Computed values

| crystal | symmetry | system | theory | remark | result |
|---|---|---|---|---|---|
| bare tungsten(110) | - | bis(ethylbenzene)molybdenum adsorbed on a full inhibitor layer of butanal (bound by butanal → C4H7O* + ½ H2; 4.0 per nm²), less one molecule per cell,, 1.48 nm² slab cell, gas phase at 10 Pa | transition-state theory on r²SCAN+rVV10 | not checked against measurements; with estimated vibrations | common logarithm of the fraction of sites occupied by the intact molecule at equilibrium at 250 °C, disregarding reactions -4.7 |
| gas-phase reaction Y(hfac)3 → Y(hfac)2 + hfac | - | hfac: hexafluoroacetylacetonato | PBE0-D3(BJ) | - | initial-state Y-O bond length for the ligand that is lost 2.247 Å; total Wiberg-Mayer bond order to the leaving ligand 0.84; total Bader charge of the departing ligand in the reactant complex -0.79 e; vertical electronic dissociation energy (unrelaxed fragments) 603 kJ mol⁻¹ |
| SiF2 adsorbed on Si/Ti-terminated C54-TiSi2(131) (axes a < b < c) | - | - | r²SCAN+rVV10//rev-vdW-DF2 | the same calculation in rev-vdW-DF2 missed its lab check on binding energies | G_ads (harmonic), 10 Pa, 200 °C -1.67 eV; G_ads (harmonic), 10 Pa, 300 °C -1.41 eV; G_ads (harmonic), 10 Pa, 400 °C -1.15 eV |
| Zn(OH)(g) + e⁻ → Zn(g) + OH⁻(g) | - | - | CCSD(T)//ωB97X-D3(BJ) | not checked against measurements | 0 K thermochemical threshold energy 0.06 eV |
| breaking of the Ge-O bond in a cluster model of SiGe oxide, Ge(OH)2F-OSiH3, on reaction with HF in the aqueous phase | - | 3 additional explicit H₂O, etchant at 1 mol L⁻¹, associative reaction path | ωB97M-V/SMD//B3LYP-D4 | this method missed its lab check | electronic energy change from the isolated reactants to intermediate 3 (adduct) -44.8 kJ mol⁻¹; ΔE_elec(separated reactants → TS4, H transfer) -43.5 kJ mol⁻¹; electronic energy of INT4 (adduct) relative to the separated reactants -51.7 kJ mol⁻¹; ΔEel(TS5, Ge–O cleavage) vs. separated reactants -42.1 kJ mol⁻¹; electronic energy of the exit-channel complex relative to the separated-reactant asymptote -60.9 kJ mol⁻¹ |
| two-atom system of uncharged Se and Lu in free space | - | lowest electronic state found, relative to the separated-atom limit | scalar-relativistic ωB97M-V | not checked against measurements | E_int at R = 1.4 Å 33.07 eV; E_int at R = 1.5 Å 20.92 eV; E_int at R = 1.6 Å 12.53 eV; E_int at R = 1.8 Å 2.546 eV; E_int at R = 2 Å -2.131 eV; E_int at R = 2.2 Å -4.001 eV |
| tetragonal TiTaN2 | I4_1/amd | substitutional copper impurity at the nitrogen site (Cu_N), chemically ordered alloy | r²SCAN | not checked against measurements | Cu impurity formation energy, referenced to bulk Cu and N2 5.63 eV |
| bare Ru(0001) | - | reaction [C7H5O]* + Ru(EtCp)2 → EtCp* + [C7H5O]Ru(EtCp)* (Ru(EtCp)2 = bis(ethylcyclopentadienyl)ruthenium) at a full inhibitor layer of benzaldehyde (bound by benzaldehyde → C7H5O* + ½ H2; 2.5 per nm²), less one molecule per cell,, 1.57 nm² cell | r²SCAN+rVV10 | not checked against measurements | transition-state energy relative to the separated reactants 1.61 eV; activation energy from the adsorbed state 2.84 eV; ΔE_rxn (separated reactants → adsorbed products) 0.58 eV |
| gas-phase ligand-exchange reaction SiF4 + BH3 → SiHF3 + BH2F | - | - | r²SCAN-D4//ωB97X-D3(BJ) | not checked against measurements | 298 K reaction enthalpy -4.1 kJ mol⁻¹ |
| gas-phase dissociation Co(CO)(NO)(OH2)⁻ (in loosely held pieces) → Co(NO)(OH2)⁻ (as loosely held pieces) + CO | - | - | ωB97M-V//ωB97X-D3(BJ) | not checked against measurements; unsure, as CCSD(T) disagrees; spin-contaminated | fragmentation energy at 0 K 1.76 eV |
| amorphous Al2O3 slab with a surface OH density of 7.2 nm⁻² after a single ligand exchange between (NtBu)2(NMe2)2Mo and O-H* giving O-Mo(NtBu)2(NMe2)* and Me2NH | - | H2 adsorbed, slab cell with a surface area of 2.22 nm² | optB88-vdW//r²SCAN+rVV10 | not checked against measurements; one patch of a glass that a learned potential made; the precursor's own reaction is doubtful; the slab has a lower form | non-dissociative adsorption energy (negative if bound) -0.10 eV |
| bilayer of α-In2Se3-type In2S3 (fourfold side down) on α-In2Se3-type In2S3 (fourfold side up) sliding from AcBbA BcCaB to AcBbA CaAbC stacking | - | anion positions in capital letters, lowest atomic plane first | optB86b-vdW | not checked against measurements; a layer's own planes slip at some shifts, so it may keep its form only by symmetry; sensitive to the choice of valence shells; a change to the β form may be easier than sliding | sliding energy barrier 20.49 meV per unit cell; interlayer sliding barrier per unit area 1.570 meV Å⁻² |
| the gas-phase dissociative ionization e⁻ + AlH2(OEt) → AlH(OEt) + H⁺ + 2 e⁻ | - | - | ωB97M-V//ωB97X-D3(BJ) | not checked against measurements | 0 K thermochemical threshold energy 17.10 eV |
| polar orthorhombic (Pca21) HfO2 with La on 12.5% of the cation sites, Ge on 6.25% of the cation sites and compensating vacancies on 3.12% of the O sites | - | stress-free, one quasi-random Hf26La4Ge2O62 cell, single domain, axis 1 the long one and 3 along the polarization as counted from fluorite | HSE | not checked against measurements; the polar phase is strongly distorted | stiffness coefficient C11 202 GPa; stiffness coefficient C22 349 GPa; stiffness coefficient C33 317 GPa; stiffness coefficient C23 129 GPa; stiffness coefficient C13 54 GPa; stiffness coefficient C12 103 GPa |
| (111) superlattice composed of the perovskites SrTiO3 and SrZrO3 | - | periodic 1/3 stack of cation planes, vanishing stress tensor, sp. gr. P21/c | GGA-PBEsol | not checked against measurements | lowest Γ-point optical phonon frequency (40-atom cell, no LO-TO splitting) 76 cm⁻¹; ω_max(Γ) (optical modes, 40-atom cell, no LO-TO splitting) 793 cm⁻¹ |
| α-phase PdCl2(110) | - | vacancy left by removing a top Pd atom (originally bonded to 4 Cl) and 2 Cl, A = 1.55 nm² per surface cell | RPBE//r²SCAN+rVV10 | not checked against measurements | change in energy once the other metal atoms can change sites -1.37 eV |
| amorphous In-Ga-Zn oxide (In:Ga:Zn = 2:3:1) | - | defect-free, quenched sample 2 | r²SCAN ΔSCF | such values missed their lab check; a learned potential made the glass | Δ[EB(O 1s) − EB(In 3d)] (mean binding energies, relative to crystalline In2O3) 0.04 eV; change in the site-averaged binding-energy spacing ΔEB(O 1s − Ga 2p) on going from crystalline β-Ga2O3 to the sample -0.19 eV; Δ[EB(O 1s) − EB(Zn 2p)] (mean binding energies, relative to crystalline ZnO) -0.47 eV |
| alpha-quartz silica | P3_221 | complex formed by a substitutional boron impurity at the silicon site and an interstitial hydrogen atom (B_Si–H_i), charge -1, spin 1/2, about C1 symmetry, nucleus: O with 1 B at 1.47 Å and 1 Si at 1.58 Å, 2.21 Å from the atom with the most spin | PBEsol on HSE06 geometries | this charge is never the stable one | ¹⁷O A_iso -17.9 MHz; ¹⁷O anisotropic HFCC A_aniso (A∥ = A_iso + 2A_aniso) -7.82 MHz; oxygen-17 quadrupole coupling constant (QCC) -5.84 MHz; Voronoi atomic spin population ρ 0.044 electrons |
| vapor-phase BH3 addition to MoO2Cl2 producing MoH(O)(BH2O)Cl2 | - | - | transition-state theory with Eckart tunneling on PW6B95-D3(BJ)//ωB97X-D3(BJ) | not checked against measurements; in ωB97M-V at 300 °C it's limited by collisions, so only an upper bound; overstated, as the saddle lies below the reactants; may be far slower at low pressure | log10 of the high-pressure-limit rate constant (cm³ molecule⁻¹ s⁻¹) at 100 °C -9.2; log10 of the high-pressure-limit rate constant (cm³ molecule⁻¹ s⁻¹) at 200 °C -9.2; log10 of the high-pressure-limit rate constant (cm³ molecule⁻¹ s⁻¹) at 300 °C -9.2; log10 of the high-pressure-limit rate constant (cm³ molecule⁻¹ s⁻¹) at 400 °C -9.3 |
| surface reaction SiN(ads) → N(ads) + Si(ads) on Rh(211) | - | - | r²SCAN+rVV10//rev-vdW-DF2 | the same calculation in rev-vdW-DF2 missed its lab check; the slab's lower magnetic state isn't used | forward activation barrier from the adsorbed reactant 0.89 eV |
| p(2×1)-O/Mo(110) (0.5 ML, threefold hollow) | - | C atom (bonded to 2 H and 2 C; one of 2 alike) of intact adsorbed BuOH, surface coverage 0.89 nm⁻² | r²SCAN on r²SCAN+rVV10 geometries | the hole is probably overscreened in this small cell | final-state Bader charge of C, including the core-hole charge -1.08 e; core-hole-induced increase in the adsorbate's Bader electron count (overestimates CT) 0.20 |
| model native oxide of Cu: Cu2O(100), bridging OH coverage 5.6 per nm² | - | reaction O-H* + Ru(C6H6)(chd) → O-Ru(chd)(C6H6·H)* (Ru(C6H6)(chd) = (benzene)(1,3-cyclohexadiene)ruthenium), slab cell with a surface area of 1.43 nm² | optB88-vdW//r²SCAN+rVV10 | r2SCAN+rVV10 missed its lab check on barriers; a lower path may exist | activation energy from the adsorbed state 1.73 eV; transition-state energy relative to the separated reactants 0.75 eV |
| SiMe4 adsorbed on chlorinated monoclinic HfO2(-111), with 2.3 terminal Cl and 6.9 bridging Cl per nm² | - | associative (non-dissociative) adsorption at 0.76 nm⁻² | ωB97M-V//r²SCAN+rVV10 | not checked against measurements | energy of adsorption, negative when adsorption is favorable -0.43 eV |
| beta-Si3N4 | P63/m | Zn on Si's site, net spin 1 μB at charge -1 and 0 μB at charge -2 | DD-r²SCAN | such values missed their lab check | reorganisation energy λ for q = -1, starting at the q = -2 equilibrium geometry 0.85 eV; Huang–Rhys factor on the q = -1 potential energy surface, starting from the q = -2 structure 12; effective mode energy in charge state -1, one-dimensional -1/-2 configuration coordinate 61 meV; reorganisation energy λ for q = -2, starting at the q = -1 equilibrium geometry 0.97 eV; Huang–Rhys factor on the q = -2 potential energy surface, starting from the q = -1 structure 12; effective mode energy in charge state -2, one-dimensional -1/-2 configuration coordinate 71 meV |